First-principles data

Task: estimate the MACE-MPA-0 (machine-learned potential) result for SnTi₆Zn (P4/mmm) (-2% uniaxial strain along [001]).
Answer: V/N 17.0 Å^3/atom

Task: estimate the r²SCAN result for O₃SiZn (R32) (-1% biaxial strain in the (0001) plane) (remark: doubtful).
Answer: hole effective mass (harmonic mean over directions) 1.286 m_e

Q: What does LDA give for NiPt₂Zn (I4/mmm) (spins ferromagnetic)?
A: The total magnetic moment per atom is 0.21 μB/atom.

Task: estimate the HSE06 result for AgAuLa₂Mg₄ (Amm2).
Answer: calculated band gap 0.00 eV

Q: What does PBEsol give for ZrW2 (P63/mmc)?
A: The C33 is 349.3 GPa, the C44 is 70.44 GPa, the Hill-averaged Poisson ratio is 0.331, the speed of sound (longitudinal, polycrystalline) is 4.928 km/s, the polycrystalline transverse sound velocity is 2.477 km/s and the θD from elastic constants is 314.6 K.

Q: What does r²SCAN give for Ge₂MoNi₂Pd (P4mm)?
A: The E_form is -0.23 eV per atom.

Task: estimate the MACE-MPA-0 (machine-learned potential) result for CN₄NbTi₄ (R3m).
Answer: G_VRH 169.8 GPa, Hill-averaged Young's modulus 422.9 GPa, C11 494.6 GPa, C12 156.3 GPa, C13 186.4 GPa and C33 446.6 GPa

Task: estimate the PBEsol result for RbKBrI (P4/mmm) (+1.6% biaxial strain in the (110) plane, other dimensions held).
Answer: average nearest-neighbor distance 3.459 angstrom, shortest center-to-vertex distance in the K coordination polyhedron 3.459 angstrom and longest center-to-vertex distance in the K coordination polyhedron 3.573 angstrom

Q: What does AM05 give for CoSn (C2/m)?
A: The N(E) within ~0.2 eV of EF is 0.796 states/eV per atom.

Q: What does HSE12s give for AgGaNiPd (Pmmm)?
A: The N(E) within ~0.2 eV of EF is 0.163 states/eV per atom.

Task: estimate the PET-MAD-S 1.6 (machine-learned potential) result for Al₃Ni₃Ru₂Si₂ (Amm2) (+2% biaxial strain in the (001) plane).
Answer: V/N 12.3 Å^3/atom

Task: estimate the r²SCAN result for Co4Pd4PtRu4 (I4/m).
Answer: total magnetic moment per atom 0.79 μB/atom